First-principles data

## amorphous Al2O3 with a surface fluorine density of 7.2 nm⁻², surface Al atom (bonded to 2 F and 2 O; 2.4 Å below the surface's top heavy atom)
PBEsol ΔSCF on r2SCAN+rVV10 geometries results
remark: its lab check passed, but had no case like this; one small patch, and a learned potential made the glass; the surface is metastable, as it has a lower form
E_B(Al 2p3/2) − E_B(substrate Al 2p3/2): 0.73 eV